At the r²SCAN+rVV10 shifted to the HSE06 gap level, Tl3PaV2Te6 in C2/m, no. 12 shows a refractive index at 589 nm (along b) of 3.66, a refractive index at 589 nm (at 19° from c) of 3.54 and a refractive index at 589 nm (at 36° from a) of 3.61.